Formula, Symmetry, Case, Functional, Remark, Result
rhombohedral As5 B2 Ga2 In1, "R3m, #160", at 1.5 GPa, hybrid DFT (HSE06), -, volume 19.7 Å³ per atom
tetragonal As1 B4 P2 Sb1, "P-4m2, #115", under uniaxial strain of -3% in the [001] direction, TM, -, "energy relative to the unstrained cell 9.390 meV/atom; uniaxial stress, positive in tension -7.283 GPa"
tetragonal Fe1 Mn4, "I4/m, #87", at 12 GPa, HISS, "doubtful: the run may have ended in a false, metastable or unconverged electronic or spin state", density of states within about 0.4 eV of the Fermi level 0.503 states/eV per atom; largest spin moment on one atom 4.380 μB
cubic Ba2 O6 Sn1 Ti1, "Fm-3m, #225", -, DFT (r2SCAN), without LO-TO splitting, highest zone-center phonon frequency 755 cm⁻¹